Calculated properties

* amorphous InGaZnO4 cooled from the melt at 270 K/ps, In atom (bonded to 5 O; 3.58 Å from the defect) at an O vacancy holding two H (charge 0; as two H on metals; the missing O was bonded to 2 Ga and 1 Zn; nearest metals Zn at 1.8 Å, Ga at 2.0 Å, Ga at 2.2 Å, In at 3.6 Å and Zn at 3.7 Å): r²SCAN (remark: not checked against measurements; a learned potential made the glass; includes a lasting rearrangement of the glass; with the core hole its sign may differ) initial-state ΔBE(In 1s) vs. the In mean in the defect-free film 0.15 eV, initial-state In 1s core-level binding energy shift relative to the same atom in the defect-free structure 0.05 eV